First-principles data

AgCuS [Ima2] by rev-vdW-DF2 → absorption edge at α = 10 μm⁻¹ 1.653 eV, reflectivity at 589 nm 38.06 %, n(589 nm) 3.777, 589 nm extinction coefficient 1.254, n(193 nm) 1.823, 193 nm extinction coefficient 1.724
SbOCl [P4/nmm] by r2SCAN+D4 → absorption edge at α = 10 μm⁻¹ 3.807 eV, reflectivity at 589 nm 20.27 %, n(589 nm) 2.638, 589 nm extinction coefficient 0.000, n(193 nm) 1.887, 193 nm extinction coefficient 2.115
SnSi₅N₈ [Pm, monoclinic], +6.75% [010]/[001] shear strain by MGGAC → absorption edge at α = 10 μm⁻¹ 5.353 eV, reflectivity at 589 nm 11.32 %, n(589 nm) 2.014, 589 nm extinction coefficient 0.000, n(193 nm) 2.424, 193 nm extinction coefficient 0.320
high-pressure clinoenstatite (MgSiO3) [C2/c], +2% biaxial strain in the (100) plane by HSE06 (remark: doubtful) → absorption edge at α = 10 μm⁻¹ 7.908 eV